Calculated properties

crystal & space group & system & theory & remark & result \\
\hline
copper dialuminide & No. 140 & solute K atoms, chemical-potential range limited by precipitation of the pure elements or by vacancies forming spontaneously, without other compounds as competing phases & RPBE on r2SCAN geometries & the same calculation in r2SCAN missed its lab check & activation energy for Al-vacancy-mediated diffusion at equilibrium under Cu-rich conditions, referenced to the most stable site 1.48 eV; equilibrium E$_a$ for Al-vacancy-assisted diffusion from the ground-state site, Al-rich 1.71 eV \\
amorphous In-Zn-O with In:Zn = 1:5 & - & Zn atom (with a share of the trapped electrons; neighbours O at 1.92, 1.95 and 2.29 Å; nearest metal Zn at 2.43 Å; 2.55 Å from the defect) at interstitial H (charge -1; as a hydroxyl; nearest metals Zn at 2.4 Å, Zn at 2.4 Å, Zn at 2.5 Å, Zn at 2.6 Å and Zn at 2.6 Å) & LAK on r2SCAN geometries & such values missed their lab check; a learned potential made the glass; it may ionize in a larger cell; metals trap two of the electrons, and in HSE06 such forms are almost never as stable as charge +1; includes a lasting rearrangement of the glass & ⁶⁷Zn quadrupolar coupling constant C_Q 34.4 MHz; quadrupole asymmetry parameter η 0.51 \\
Nb diffusion along the Ir(111)/Ti-terminated TiN(111) coincidence interface & - & coincidence-site match of 16:13 surface cells, θ = 13.9°, TiN strain 0.8%, 0.8% & RPBE & the same calculation in r2SCAN missed its lab check; an idealized interface; metastable, as the host can rebuild around the defect & relative energy of the substitutional Nb–vacancy pair on Ir sites, referenced to the most stable Nb state there 0.90 eV \\
aqueous Si–Si hydrolysis of the silicon model cluster Si(OH)$_3$–SiH$_2$SiH$_3$ & - & alternative associative route rather than the lowest found, in neat water with 3 additional explicit waters & DLPNO-CCSD(T)/CBS//B3LYP-D4 plus ωB97M-V/SMD solvation & this method missed its lab check & ΔG‡ at 25 °C (maximum rise in G from the reactants or any prior minimum) 111.2 kJ mol⁻¹ \\
bixbyite indium oxide & - & oxygen self-interstitial neighboring a substitutional titanium impurity at the indium site, charge +1, C1 symmetry, local vibrational mode: the only one, mainly a stretch of O-O & RPBE at r2SCAN's lattice & its lab check passed, but had no case like this & vibrational frequency in the harmonic approximation 892 cm-1 \\
the reaction 2 Co(s) + SiH(CH3)3(g) → Co2Si(s) + 1/2 C(s) + 5/2 CH4(g) & - & - & optB88-vdW//rev-vdW-DF2 & not checked against measurements & electronic energy change of the reaction, ΔE -1.50 eV; Gibbs free energy of reaction at 200 °C and 1 bar partial pressure of each gas -2.20 eV; Gibbs free energy of reaction at 300 °C and 1 bar partial pressure of each gas -2.35 eV; Gibbs free energy of reaction at 400 °C and 1 bar partial pressure of each gas -2.49 eV \\
wurtzite AlN & P63mc & interstitial Al, net spin 0 μB at charge +1 and 1 μB at charge 0 & HISS & such barriers missed their lab check, and real ones can be far lower & classical electron capture barrier at charge +1 from the configuration coordinate diagram 0.00 eV; Marcus barrier for electron capture in charge state +1 0.00 eV \\
gas-phase dissociative ionization e⁻ + CoCp(NMe3) → CoCp⁺ + NMe3 + 2 e⁻ & - & - & B2GP-PLYP-D3(BJ)//ωB97X-D3(BJ) & not checked against measurements & thermodynamic threshold energy at 0 K 8.57 eV \\
H interstitial in amorphous In-W-O (In:W = 14:1) & - & N = 156 atoms, sample 2 & HSE06 (relaxed in HSE06) + transition-state theory with r2SCAN prefactors & a learned potential made the glass; the activation energy is too high, to judge by measurements on In-Ga-Zn oxides & base-10 logarithm of the defect diffusivity in cm²/s at 100 °C in the +1 charge state -14.4; base-10 logarithm of the defect diffusivity in cm²/s at 200 °C in the +1 charge state -11.6; base-10 logarithm of the defect diffusivity in cm²/s at 300 °C in the +1 charge state -9.8; base-10 logarithm of the defect diffusivity in cm²/s at 400 °C in the +1 charge state -8.5 \\
4H-SiC & P63mc & Mg on Si's site next to vanadium (V, which isn't a vacancy) on Si's site, 4H polytype, charge +1, spin 1, on the hexagonal site of Si and the quasi-cubic site of Si, about Cs symmetry, nucleus: Si with 4 C at 1.84 to 1.88 Å, 1.84 Å from the atom with the most spin, mean of 2 alike & DFT-HSE06 & the isotropic part lacks core polarization & ²⁹Si isotropic hyperfine coupling constant 14.1 MHz; anisotropic part b of the silicon-29 hyperfine interaction (where A∥ = a + 2b) 0.25 MHz \\
interstitial O near the interface of amorphous Al2O3 on amorphous InGaZnO4 & - & 1.5 Å into the amorphous InGaZnO4 from interface 2, bonded to 1 In + 2 O at charge +2, bonded to 1 Al + 1 Ga + 1 In + 1 Zn at charge -2 & DFT-HSE06 & one site in one model; a metastable level; the glass itself may hold the carrier; its depth differs with its charge; this method missed its lab check; includes rebonding & total mass-weighted displacement, 0/-1 14.1 amu^½ Å \\
the reaction TiI4* → TiI3* + I* on Si-terminated C54-TiSi2(111) precovered with 3.7 N(CH3)2 per nm² & - & 1.36 nm² cell & harmonic transition-state theory on rev-vdW-DF2 & this method missed its lab check on clean surfaces' barriers; the surface itself rearranges; the layer rearranges into a higher form than its reference, and a lower one may exist; may be too fast, as any rise to the separated fragments isn't counted & base-10 logarithm of the forward reaction rate constant in s⁻¹ at 200 °C -2.4; base-10 logarithm of the forward reaction rate constant in s⁻¹ at 300 °C 0.1; base-10 logarithm of the forward reaction rate constant in s⁻¹ at 400 °C 1.8; log10 of the reactive sticking probability at 300 °C, assuming no blocking by the layer -10.5 \\